Simulation summary

r2SCAN gives the (001) surface of NbRhSi (Pnma) (ending in Nb over Si) an isotropic surface stress f (tensile positive) of 2.0 N/m.
r2SCAN+rVV10 gives the (010) surface of CuGaTeSe (Cc) (top layer Cu, then GaTeSe) an isotropic surface stress f (tensile positive) of 0.5 N/m.